At the MACE-MPA-0 (machine-learned potential) level, the (010) facet of monoclinic PrLiO2 (#14) (6.0 Å film) shows a surface formation energy of 0.99 J/m².
At the rev-vdW-DF2 level, the (11-20) facet of trigonal VNb2TaC2 (#156) (9.2 Å film) (remark: doubtful: it includes the strain energy of another functional's geometry) shows a surface formation energy of 3.36 J/m².
According to rMS-RPBEl, the (110) facet of AuCd-type PtMo (8.1 Å film) (remark: doubtful: it includes the strain energy of another functional's geometry) has a surface formation energy of 2.90 J/m².
At the PBEsol level, the (110) facet of tetragonal TaKN2 (#122) (6.1 Å film) shows a surface formation energy of 1.79 J/m².
At the PBEsol level, the (110) facet of B2 ZnSc (#221) (7.0 Å film) shows a surface formation energy of 1.46 J/m².
At the PBEsol level, the (110) facet of α-PbO2-type TiO2 (7.0 Å film) shows a surface formation energy of 0.88 J/m². Experimentally, TiO2 (rutile, P42/mnm) has a mean surface energy of 2.2 J/m² (anhydrous surface).
According to r²SCAN+SOC, the (100) facet of tetragonal Al2InZn2 (#139) (7.9 Å film) has a surface formation energy of 0.90 J/m².
At the r2SCAN level, the (010) surface of HfTi2CrC4 (C2/m) (7.7 Å film) shows a surface formation energy of 3.23 J/m².